r²SCAN on r²SCAN+rVV10 geometries run on Si(100)-(2×1) with every dimer capped by one OH and one H, the OH groups aligned on one side of the row, surface Si atom (bonded to H and 2 Si, and to C of the adsorbate; 1.4 Å below the adsorbate-free surface's top heavy atom) beside reacted acetic acid (inserted into a surface Si-Si bond), coverage 0.85 per nm² (remark: other products may be lower) finished: Si Bader charge (ground state) = 1.23 e, final-state Bader charge of Si, including the core-hole charge = -0.03 e
r2SCAN run on quartz (silica) in P3₂21, defect pair of silicon-site zirconium and oxygen-site fluorine (ZrSi–FO), charge -1 finished: net atomic charge from Bader analysis for one Si atom 2.3 Å from the center of the defect = 1.96 e, average Bader charge of 2 O atoms 2.4 Å from the defect center = -1.46 e, net atomic charge from Bader analysis for one O atom 2.9 Å from the center of the defect = -1.49 e, net atomic charge from Bader analysis for one O atom 3.1 Å from the center of the defect = -1.63 e, net atomic charge from Bader analysis for one O atom 3.2 Å from the center of the defect = -1.61 e, net atomic charge from Bader analysis for one O atom 3.3 Å from the center of the defect = -1.62 e
r2SCAN run on 4H-silicon carbide, defect pair of interstitial hydrogen and interstitial hydrogen (Hᵢ–Hᵢ), 4H polytype, charge 0, atom: Si with 4 C at 1.87 to 1.92 Å, 1.9 Å from the defect finished: net Bader charge on Si in the ground state = 2.71 e, Bader charge difference Δq of Si (defective minus pristine crystal) = -0.02 e
r²SCAN on r²SCAN+rVV10 geometries run on bare CoSi2(111), ending in a Si-Co-Si trilayer, surface Si atom (bonded to 3 Co and Si, and to Cl and Mo of the adsorbate; 0.1 Å above the adsorbate-free surface's top heavy atom) beside reacted MoCl5 (split into Cl3Mo (on Co and Si), Cl (on Co and Si) and Cl (on Si)), coverage 0.91 per nm² (remark: other products may be lower) finished: Si Bader charge (ground state) = 0.79 e, final-state Bader charge of Si, including the core-hole charge = -0.03 e
r²SCAN (VASP) run on InP (indium phosphide) in F4̄3m, substitutional Si on the P site at the (111) intrinsic stacking fault, charge -1 finished: net atomic charge of Si from Bader analysis, site nearest the fault plane = -0.4 e, minimum Si–In separation for the site nearest the fault plane = 2.549 Å, Si off-site displacement (site nearest the fault plane) = 0.00 Å, silicon Bader net charge away from the fault (bulk-like site) = -0.4 e, shortest Si–In bond length far from the fault = 2.547 Å, Si off-site displacement (far from the fault plane) = 0.00 Å
r²SCAN on r²SCAN+rVV10 geometries run on bare Pnma-NiSi(010) (shortest cell edge along b), surface Si atom (bonded to 4 Ni and Si, and to Cl of the adsorbate; 0.1 Å above the adsorbate-free surface's top heavy atom) beside reacted WOCl4 (split into Cl3OW (on Ni and Si) and Cl (on Si)), coverage 0.89 per nm² (remark: the thin slab distorts; the surface is metastable, as it has a lower form; other products may be lower) finished: Si Bader charge (ground state) = 0.92 e, final-state Bader charge of Si, including the core-hole charge = 0.16 e
r²SCAN on r²SCAN+rVV10 geometries run on bare (0001)-oriented β-Si₃N₄ surface, surface Si atom (bonded to 3 N, and to C of the adsorbate; 0.2 Å below the adsorbate-free surface's top heavy atom; Si-N 1.72 to 1.81 Å, Si-adsorbate C 1.86 Å) beside reacted SiMe3(NMe2) (split into C4H11NSi (on N and Si), H (on N) and CH3 (on Si)), coverage 0.67 per nm² (remark: the surface is metastable, as it has a lower form; other products may be lower) finished: Si Bader charge (ground state) = 2.98 e, final-state Bader charge of Si, including the core-hole charge = 2.58 e